First-principles data

When a (111)-oriented Ba3As4 surface in Fdd2 is calculated with r2SCAN+rVV10, the surface energy is 0.57 J/m².
When a (211)-oriented yttrium sesquicarbide surface in I-43d is calculated with r²SCAN, the surface energy is 1.21 J/m².